Calculated properties

LDA predicts that mercuric sulfide (HgS) (space group P4_2/mnm, tetragonal) (remark: doubtful: it includes the strain energy of another functional's geometry) has an E − E(P3m1) of 36.65 meV per atom.
LDA gives BaSrScBiO6 (space group R3, rhombohedral) (remark: doubtful: it includes the strain energy of another functional's geometry) a formation energy per atom of -2.79 eV atom⁻¹.
SevenNet-l3i5 (machine-learned potential) gives Sr4Ga6O12S (space group I-43m, cubic) a cell volume per atom of 19.0 Å^3/atom.
MN12-SX predicts that 1T-hafnium diselenide (space group P-3m1, trigonal) (+3% axial strain along [0001] at fixed cross-section) has an electron effective mass of 0.52 m0.
r2SCAN gives K4In4Po3Te (space group Cm, monoclinic) a calculated electronic band gap of 0.00 eV.
vdW-DF-cx gives Nb6CuAsP (space group P-6, hexagonal) ((0001) in-plane biaxial strain of +1.2%) a calculated electronic band gap of 0.00 eV.
optB88-vdW gives W2Se3Te (space group R3m) (remark: doubtful: it includes the strain energy of another functional's geometry) a formation energy per atom of -0.39 eV atom⁻¹.
HSE06 predicts that Cd3Pb3Se2Te4 (space group Cm, monoclinic) has an average nearest-neighbor distance at the 4-coordinate Pb site of 3.151 Å.